Cs4ZnSe3 (001) surface [P21/m] by r2SCAN+rVV10 => surface formation energy 0.18 J/m2
Cu2CdGeO4 (22-1) surface [C2/c] by r2SCAN meta-GGA => surface formation energy 0.72 J/m2
ordered Ba0.5Ca0.5H2 (010) surface [P21/c] by r2SCAN meta-GGA => surface formation energy 0.42 J/m2
Rb2GeCl4 (011) surface [Pnma] by r2SCAN+rVV10 => surface formation energy 0.26 J/m2
Co3Si7 (211) surface [Im-3m], spin-restricted by r2SCAN meta-GGA => surface formation energy 1.52 J/m2
SrCa2Ti2O7 (110) surface [Cmc21] by r2SCAN meta-GGA => surface formation energy 1.21 J/m2
Zn2AlSbTe2 (010) surface [Cc] by r2SCAN+rVV10 => surface formation energy 0.50 J/m2
NaSr4GaAs2Te3 (001) surface [Cccm] by r2SCAN+rVV10 (remark: may be polar) => surface formation energy 0.54 J/m2
HfZr3O8 [I-42m], (105) surface by r2SCAN meta-GGA => surface formation energy 1.47 J/m2
Sr4BiSe2I [I4/mmm], (101) surface by r2SCAN meta-GGA => surface formation energy 0.42 J/m2
La2Mo3S12 (101) surface [P-421m] by r2SCAN meta-GGA => surface formation energy 0.17 J/m2
Y2Hf7N10 [C2/m], (001) surface by r2SCAN meta-GGA => surface formation energy 1.06 J/m2